First-principles data

When Ni1 O10 Ta2 Te2 in P-1, No. 2 (T/K = 600) is calculated with r²SCAN+U, the median MFP of heat-carrying phonons is 11 nm, the median speed of heat-carrying phonons is 2.6 km s⁻¹ and the median phonon scattering time for heat-carrying modes is 4.4 ps.